Computed values

orthorhombic Si2N2O (space group Cmc21, orthorhombic), Si-site Co, charge -1, spin 2, about C1 symmetry by HSE06 -> net spin on all the Co atoms 3.08 electrons, net spin on all the N atoms 0.63 electrons, net spin on all the O atoms 0.20 electrons, net spin on all the Si atoms 0.09 electrons
hafnon (HfSiO4), Hf-site Co, charge -2, spin 3/2, about Cs symmetry by PBEsol on HSE06 geometries -> net spin on all the Co atoms 2.68 electrons, net spin on all the Hf atoms 0.01 electrons, net spin on all the O atoms 0.30 electrons, net spin on all the Si atoms 0.02 electrons